Calculated properties

amorphous In-Ga-Zn oxide (In:Ga:Zn = 1:1:4), Zn atom (bonded to 4 O; 3.86 Å from the defect) at an O vacancy holding two H (charge 0; as two H on metals; the missing O was bonded to 1 In and 3 Zn; nearest metals Zn at 1.9 Å, Zn at 2.1 Å, Zn at 2.3 Å, In at 2.6 Å and Zn at 3.1 Å) by r2SCAN (remark: not checked against measurements; a learned potential made the glass; with the core hole its sign may differ) => initial-state contribution to the Zn 1s binding energy shift from the average over Zn atoms in the defect-free film -0.28 eV, Zn 1s BE shift (initial state only, same atom, defective minus pristine) 0.04 eV